DFT results

## bare TiN(100), surface Ti atom (bonded to 5 N, and to N of the adsorbate; 0.1 Å above the adsorbate-free surface's top heavy atom) beside the adsorbed product of the step HfCp(NMe2)3 → Hf(C5H5)(NMe2)2* + NMe2*, coverage 0.86 per nm²
r2SCAN ΔSCF on r2SCAN+rVV10 geometries results
remark: its lab check passed, but had no case like this; the program warned about the relaxation's electronic state; the product may have lower forms
Ti 2p3/2 relative binding energy (substrate line set to zero): 0.50 eV
Ti 2p3/2 XPS shift due to initial-state effects, measured from the substrate's own peak: 0.49 eV
Ti 2p3/2 core-level shift from the substrate line (final-state part only): 0.01 eV

## a-SiO2 with OH:Si = 1:6 (Si36O75H6 cell), reaction Si-OH + HCl → Si-Cl + H2O of one molecule with one Si-OH bond, at a 1.62 Å scissile bond chosen as representative, where the attacked silicon has 4 O ligands and the leaving oxygen binds 1 H and 1 Si at 114° to the bond
transition-state theory on r2SCAN+rVV10 results
remark: not checked against measurements; the glass is a bond-switching model; may be several orders of magnitude too high; the highest of 2 saddles; no tunnelling or back reaction
log₁₀ k (k in s⁻¹, from the reactant complex, 25 °C): -12.8
log10 of the number of reactions per bond per second at 25 °C when equilibrated with the gas at 1 bar: -13.0

## Be-doped wurtzite ZnO with Be on 50% of cation sites, 0 GPa, Zn24Be24O48 quasirandom supercell, single configuration, one polar domain
GGA-PBEsol results
remark: the same calculation in r2SCAN+rVV10 missed its lab check; functionals disagree widely
d33 piezoelectric coefficient: 4.6 pm/V
d33,f with in-plane substrate clamping, along c: 2.55 pm/V

## isolated system of one neutral sulfur atom and one neutral niobium atom, for the lowest-energy unrestricted determinant found
scalar-relativistic r2SCAN results
difference between the numbers of majority- and minority-spin electrons at 0.5 Å: 1
difference between the numbers of majority- and minority-spin electrons at 0.6 Å: 1
difference between the numbers of majority- and minority-spin electrons at 0.7 Å: 1
difference between the numbers of majority- and minority-spin electrons at 0.8 Å: 1
difference between the numbers of majority- and minority-spin electrons at 0.9 Å: 1
difference between the numbers of majority- and minority-spin electrons at 1 Å: 1